Simulation summary

* LaZnAlGe2 [P3m1, #156]: DFT (r2SCAN) stiffness coefficient c11 151 GPa, stiffness coefficient c12 32.2 GPa, stiffness coefficient c13 38.5 GPa, stiffness coefficient c33 139 GPa, stiffness coefficient c44 20.1 GPa, stiffness coefficient c14 10.8 GPa
* C19H18O2 [P21]: r²SCAN+rVV10 average Bader charge of C 0.07 e, average Bader charge of H 0.06 e, average Bader charge of O -1.19 e